At the DFT (PBEsol) level, CdHgS2 (P-4m2) shows a C33 of 72.13 GPa, a C44 of 24.89 GPa, a Voigt-Reuss-Hill Poisson ratio ν_VRH of 0.375, a longitudinal wave speed cL in a polycrystal of 3.654 km s⁻¹, a polycrystalline transverse sound velocity of 1.634 km s⁻¹ and a θD^el of 187.3 K. At the DFT (PBEsol) level, HfSiO4 (I41/amd) (under 3 GPa) shows a C33 of 504.0 GPa, a C44 of 112.7 GPa, a Voigt-Reuss-Hill Poisson ratio ν_VRH of 0.303, a longitudinal wave speed cL in a polycrystal of 7.475 km s⁻¹, a polycrystalline transverse sound velocity of 3.977 km s⁻¹ and a θD^el of 601.6 K. According to DFT (PBEsol), NbWC (P4/nmm) has a C33 of 551.9 GPa, a C44 of 134.1 GPa, a Voigt-Reuss-Hill Poisson ratio ν_VRH of 0.272, a longitudinal wave speed cL in a polycrystal of 6.390 km s⁻¹, a polycrystalline transverse sound velocity of 3.575 km s⁻¹ and a θD^el of 505.5 K. At the DFT (PBEsol) level, W2PtAl5 (P4/mmm) shows a C33 of 266.3 GPa, a C44 of 82.49 GPa, a Voigt-Reuss-Hill Poisson ratio ν_VRH of 0.317, a longitudinal wave speed cL in a polycrystal of 5.280 km s⁻¹, a polycrystalline transverse sound velocity of 2.733 km s⁻¹ and a θD^el of 369.5 K.